First-principles data

Crystal, Space group, System, Functional, Result
Si2N2O, Cmc21, "complex of Al replacing Si and the N vacancy, charge 0, C1 symmetry", r2SCAN, aluminum–oxygen bond distance in the defect center 1.676 angstrom; total spin moment m_spin 0 μB
cubic Sc2O3, Ia-3, "complex of Al replacing Sc and the O vacancy, charge +1, C1 symmetry", HSE06 at r²SCAN's lattice, d_min(Al–O) at the defect 1.838 angstrom